Computed values

We ran PBEsol0 on InGaAl2N4 (space group Cm) and found that its computed widest band gap in the vicinity of the Fermi level is 3.689 eV and its computed energy separation between the highest filled and lowest empty states is 3.689 eV.